Calculated properties

Calculations on Sc3Ru2Ir (space group P4/mmm) with DFT (PBEsol) yield a lowest optical phonon at the zone centre (negative if imaginary) of 83.90 cm⁻¹.
Calculations on BaSrRhO3 (space group C2/m) with DFT (PBEsol) yield a lowest optical phonon at the zone centre (negative if imaginary) of 77.37 cm⁻¹.
Calculations on WSnS2Te2 (space group Cm) with rVV10 yield a lowest optical phonon at the zone centre (negative if imaginary) of 40.61 cm⁻¹.
Calculations on ZrNbAlC (space group P-3m1) with MACE-MPA-0 (machine-learned potential) yield a lowest optical phonon at the zone centre (negative if imaginary) of 67.84 cm⁻¹.
Calculations on MgAl2B6 (space group P6/mmm) with SevenNet-l3i5 (machine-learned potential) yield a lowest optical phonon at the zone centre (negative if imaginary) of -97.63 cm⁻¹.
With PET-OMat-S (machine-learned potential), we obtain for Sc5NiAg4 (space group P4/mmm) a lowest optical phonon at the zone centre (negative if imaginary) of 45.11 cm⁻¹.
Calculations on In4NP2As (space group Cm) with PET-MAD-S 1.6 (machine-learned potential) yield a lowest optical phonon at the zone centre (negative if imaginary) of 56.02 cm⁻¹.
With DFT (PBEsol), we obtain for VMo (space group P4/nmm) a lowest optical phonon at the zone centre (negative if imaginary) of 155.1 cm⁻¹.
Calculations on WSiC2 (space group R3m) with PET-OMat-S (machine-learned potential) yield a lowest optical phonon at the zone centre (negative if imaginary) of 145.9 cm⁻¹.
With SevenNet-l3i5 (machine-learned potential), we obtain for CoNi4Cu (space group P4/mmm) a lowest optical phonon at the zone centre (negative if imaginary) of 101.1 cm⁻¹.
Calculations on Sr2SiO4 (space group Fddd) with DFT (PBEsol) yield a lowest optical phonon at the zone centre (negative if imaginary) of 67.40 cm⁻¹.
Calculations on TiTaNb2C3 (space group R3m) with DFT (PBEsol) yield a lowest optical phonon at the zone centre (negative if imaginary) of 79.93 cm⁻¹.
Calculations on KHBr2 (space group I4/mcm) with PET-MAD-S 1.6 (machine-learned potential) yield a lowest optical phonon at the zone centre (negative if imaginary) of 38.40 cm⁻¹.
With DFT (PBEsol), we obtain for AuInTe2 (space group P2_1) a lowest optical phonon at the zone centre (negative if imaginary) of 30.31 cm⁻¹.
Calculations on Li3BrI2 (space group Imm2) with PET-MAD-S 1.6 (machine-learned potential) yield a lowest optical phonon at the zone centre (negative if imaginary) of 41.02 cm⁻¹.
Calculations on Bi3SbTe6 (space group P21/m) with DFT (r2SCAN) yield a lowest optical phonon at the zone centre (negative if imaginary) of 14.03 cm⁻¹.
With MACE-MPA-0 (machine-learned potential), we obtain for MgCd2Sn2Se5 (space group R3m) a lowest optical phonon at the zone centre (negative if imaginary) of 29.38 cm⁻¹.
Calculations on SrYCuS3 (space group P2_1/m) with SevenNet-l3i5 (machine-learned potential) yield a lowest optical phonon at the zone centre (negative if imaginary) of 57.59 cm⁻¹.
Calculations on RbLi2AcBi2 (space group P-3m1) with MACE-MPA-0 (machine-learned potential) yield a lowest optical phonon at the zone centre (negative if imaginary) of 33.96 cm⁻¹.
Calculations on GaSBr (space group Pmn21) with MACE-MPA-0+D3(BJ) (machine-learned potential) yield a lowest optical phonon at the zone centre (negative if imaginary) of 44.51 cm⁻¹.
Calculations on Y3Ru2Au (space group P4/mmm) with SevenNet-l3i5 (machine-learned potential) yield a lowest optical phonon at the zone centre (negative if imaginary) of 52.04 cm⁻¹.
Calculations on Ag3Zn3Al2 (space group C2/m) with MACE-MPA-0 (machine-learned potential) yield a lowest optical phonon at the zone centre (negative if imaginary) of 15.52 cm⁻¹.
Calculations on Rb2In2As2O (space group C2/m) with MACE-MPA-0 (machine-learned potential) yield a lowest optical phonon at the zone centre (negative if imaginary) of 53.84 cm⁻¹.
With PET-OMAD-S (machine-learned potential), we obtain for Cs2PbBr4 (space group C2/m) a lowest optical phonon at the zone centre (negative if imaginary) of 35.50 cm⁻¹.
With SevenNet-0 (machine-learned potential), we obtain for Y3As2Bi (space group P-3m1) a lowest optical phonon at the zone centre (negative if imaginary) of 67.47 cm⁻¹.
Calculations on Mg5SSe4 (space group Immm) with DFT (PBEsol) yield a lowest optical phonon at the zone centre (negative if imaginary) of 88.51 cm⁻¹.
Calculations on Cr4Fe (space group C2/m) with MACE-MPA-0 (machine-learned potential) yield a lowest optical phonon at the zone centre (negative if imaginary) of 155.7 cm⁻¹.
Calculations on RhCo3Pt2 (space group P-3m1) with PET-OMat-S (machine-learned potential) yield a lowest optical phonon at the zone centre (negative if imaginary) of 50.47 cm⁻¹.
Calculations on Mg2Pd3Zn4 (space group C2/m) with DFT (PBEsol) yield a lowest optical phonon at the zone centre (negative if imaginary) of 79.20 cm⁻¹.
Calculations on Ti2Ni2AlBi (space group I-42d) with DFT (PBEsol) yield a lowest optical phonon at the zone centre (negative if imaginary) of 87.79 cm⁻¹.
Calculations on Rh2ZnIn2 (space group P4/mbm) with DFT (PBEsol) yield a lowest optical phonon at the zone centre (negative if imaginary) of 65.18 cm⁻¹.
Calculations on Ni2PtF8 (space group C2/m) with MACE-MPA-0 (machine-learned potential) (remark: not the ground state) yield a lowest optical phonon at the zone centre (negative if imaginary) of 70.72 cm⁻¹.